compound & system & theory & remark & result \\
\hline
a-In–Ga–Zn–O with cation ratio In:Ga:Zn = 1:2:1 & O atom (bonded to 1 In, 1 Ga and 2 Zn at 1.93 to 2.07 Å), melt-quench model no. 8, without defects & r²SCAN & such values missed their lab check; a learned potential made the glass & C_Q (e²qQ/h) of ¹⁷O 2.82 MHz; asymmetry ηQ of the quadrupole coupling tensor 0.57 \\
a-InGaO (In:Ga = 1:1) & O atom (bonded to 2 In and 2 Ga; to 2 In and 1 Ga without the defect; 3.30 Å from the defect) at an O vacancy (charge 0; the missing O was bonded to 1 In and 2 Ga; nearest metals Ga at 1.4 Å, In at 1.9 Å, Ga at 2.2 Å, In at 3.6 Å and Ga at 3.7 Å) & HSE06 on r2SCAN geometries & such values missed their lab check; a learned potential made the glass & C_Q (e²qQ/h) of ¹⁷O 4.78 MHz \\
a-InGaO (In:Ga = 1:5) & O atom (bonded to 3 Ga; 3.51 Å from the defect) at interstitial H (charge +1; as a hydroxyl; nearest metals Ga at 2.4 Å, Ga at 2.5 Å, Ga at 2.7 Å, Ga at 2.7 Å and In at 3.5 Å) & HSE06 on r2SCAN geometries & such values missed their lab check; a learned potential made the glass; includes a lasting rearrangement of the glass & C_Q (e²qQ/h) of ¹⁷O 5.25 MHz \\
a-InZnO (In:Zn = 1:2) & O atom (bonded to 2 In and 2 Zn; 3.24 Å from the defect) at an O vacancy holding one H (charge +1; as H on metal; the missing O was bonded to 4 Zn; nearest metals Zn at 1.9 Å, Zn at 1.9 Å, Zn at 2.0 Å, Zn at 2.5 Å and Zn at 3.5 Å) & HSE06 on r2SCAN geometries & such values missed their lab check; a learned potential made the glass; the sign means little, as η is near 1 & C_Q (e²qQ/h) of ¹⁷O 1.82 MHz \\
a-In–Ga–Zn–O with cation ratio In:Ga:Zn = 1:1:4 & O atom (bonded to 1 In, 1 Ga and 2 Zn; 3.95 Å from the defect) at an O vacancy (charge +2; the missing O was bonded to 1 In, 1 Ga and 2 Zn; nearest metals Zn at 2.1 Å, Zn at 2.3 Å, Ga at 2.3 Å, In at 2.6 Å and Ga at 2.9 Å) & LAK on r2SCAN geometries & such values missed their lab check; a learned potential made the glass & C_Q (e²qQ/h) of ¹⁷O -2.39 MHz \\
a-InGaO (In:Ga = 1:2) & O atom (bonded to 1 In and 2 Ga; 3.27 Å from the defect) at interstitial H (charge -1; as a hydroxyl; nearest metals Ga at 2.3 Å, Ga at 2.4 Å, Ga at 2.6 Å, Ga at 3.0 Å and In at 3.3 Å) & HSE06 on r2SCAN geometries & such values missed their lab check; a learned potential made the glass; metals trap two of the electrons, and in HSE06 such forms are almost never as stable as charge +1 & C_Q (e²qQ/h) of ¹⁷O 4.28 MHz \\
a-InGaO (In:Ga = 2:1) & O atom (bonded to 2 In and 2 Ga at 1.85 to 2.64 Å), melt-quench model no. 7, without defects & HSE06 on r2SCAN geometries & such values missed their lab check; a learned potential made the glass & C_Q (e²qQ/h) of ¹⁷O 3.72 MHz \\
a-In–Ga–Zn–O with cation ratio In:Ga:Zn = 3:1:1 & O atom (bonded to 4 In at 2.11 to 2.61 Å), melt-quench model no. 7, without defects & r²SCAN & such values missed their lab check; a learned potential made the glass & C_Q (e²qQ/h) of ¹⁷O 3.98 MHz; asymmetry ηQ of the quadrupole coupling tensor 0.29 \\
a-InZnO (In:Zn = 1:1) & O atom (neighbours In at 2.05 Å (which has 4 O), In at 2.06 Å (5 O), In at 2.15 Å (6 O); 3.3 Å from the defect) at an O vacancy (charge +2; the missing O was bonded to 4 In; nearest metals In at 2.3 Å, In at 2.5 Å, In at 2.7 Å, In at 2.8 Å and Zn at 3.1 Å) & r²SCAN & such values missed their lab check; a learned potential made the glass; includes a lasting rearrangement of the glass & C_Q (e²qQ/h) of ¹⁷O 6.99 MHz; asymmetry ηQ of the quadrupole coupling tensor 0.23 \\
amorphous In-Zn oxide (In:Zn = 5:1) & O atom (bonded to 2 In and 1 Zn; 2.58 Å from the defect) at an O vacancy holding two H (charge 0; as two H on metals; the missing O was bonded to 3 In; nearest metals In at 2.0 Å, In at 2.1 Å, In at 2.2 Å, In at 3.3 Å and Zn at 3.3 Å) & LAK on r2SCAN geometries & such values missed their lab check; a learned potential made the glass & C_Q (e²qQ/h) of ¹⁷O 4.28 MHz \\
a-InZnO (In:Zn = 2:1) & O atom (bonded to 3 In and 1 Zn; 3.35 Å from the defect) at an O vacancy (charge 0; the missing O was bonded to 3 In; nearest metals In at 1.7 Å, In at 2.1 Å, In at 3.4 Å, In at 3.6 Å and In at 3.8 Å) & HSE06 on r2SCAN geometries & such values missed their lab check; a learned potential made the glass; it may ionize in a larger cell & C_Q (e²qQ/h) of ¹⁷O -2.09 MHz \\
a-In–Ga–Zn–O with cation ratio In:Ga:Zn = 1:3:6 & O atom (bonded to 2 Ga and 2 Zn; 2.53 Å from the defect) at an O vacancy (charge +2; the missing O was bonded to 1 Ga and 2 Zn; nearest metals Zn at 1.8 Å, Ga at 2.4 Å, Zn at 2.5 Å, Zn at 2.7 Å and Ga at 2.8 Å) & LAK on r2SCAN geometries & such values missed their lab check; a learned potential made the glass; includes a lasting rearrangement of the glass & C_Q (e²qQ/h) of ¹⁷O 2.32 MHz \\
a-In–Ga–Zn–O with cation ratio In:Ga:Zn = 2:1:3 & O atom (bonded to 2 In and 2 Zn at 1.97 to 2.26 Å), melt-quench model no. 5, without defects & r²SCAN & such values missed their lab check; a learned potential made the glass & C_Q (e²qQ/h) of ¹⁷O 2.15 MHz; asymmetry ηQ of the quadrupole coupling tensor 0.54 \\
a-GaZnO (Ga:Zn = 1:1) & O atom (bonded to 3 Ga at 1.84 to 1.91 Å), melt-quench model no. 3, without defects & r²SCAN & such values missed their lab check; a learned potential made the glass & C_Q (e²qQ/h) of ¹⁷O 5.55 MHz; asymmetry ηQ of the quadrupole coupling tensor 0.50 \\
a-In–Ga–Zn–O with cation ratio In:Ga:Zn = 1:1:2 & O atom (bonded to 1 In and 2 Ga at 1.87 to 2.11 Å), melt-quench model no. 7, without defects & HSE06 on r2SCAN geometries & such values missed their lab check; a learned potential made the glass & C_Q (e²qQ/h) of ¹⁷O 6.60 MHz \\
a-GaZnO (Ga:Zn = 5:1) & O atom (bonded to 2 Ga and 2 Zn; 3.36 Å from the defect) at interstitial H (charge -1; as a hydroxyl; nearest metals Ga at 2.3 Å, Zn at 2.4 Å, Ga at 2.6 Å, Ga at 3.1 Å and Zn at 3.2 Å) & HSE06 on r2SCAN geometries & such values missed their lab check; a learned potential made the glass; metals trap two of the electrons & C_Q (e²qQ/h) of ¹⁷O 2.67 MHz \\